Simulation summary

[r2SCAN+rVV10] Sn3S4 [R-3m]: Re εr at 633 nm wavelength = 7.7, ε″(633 nm) = 1.7
[r2SCAN] FeCo4Zn [Cmmm]: Re εr at 633 nm wavelength = -6.3, ε″(633 nm) = 20
[r2SCAN] As1 Cr1 Nd1 O1 [#129]: Re εr at 633 nm wavelength = 5.9, ε″(633 nm) = 5.5
[r2SCAN] Ba3In2Sn4 [C2/m]: Re εr at 633 nm wavelength = 11, ε″(633 nm) = 22